Simulation summary

| Formula | Symmetry | System | Theory | CQ(⁶⁹Ga) [MHz] | N↑ − N↓ in the atom's Voronoi cell [electrons] |
|---|---|---|---|---|---|
| wurtzite gallium(III) nitride | P6₃mc | Mg_{Ga}–Fe_{Ga} pair, charge 0, spin 2, about Cs symmetry, nucleus: Ga with 4 N at 1.94 to 1.97 Å, 3.2 Å from the atom with the most spin, mean of 2 alike | DD-PBE0 on HSE06 geometries | 7.89 | 0.010 |
| β-Ga2O3 | C2/m | Al on Ga's site next to Zn on Ga's site, charge +1, spin 1, on the Ga site with 4 O at a mean 1.84 Å and the Ga site with 6 O at a mean 2.00 Å, about C1 symmetry, nucleus: Ga with 4 O at 1.82 to 1.92 Å, 1.92 Å from the atom with the most spin | PBEsol on HSE06 geometries | 24.9 | -0.004 |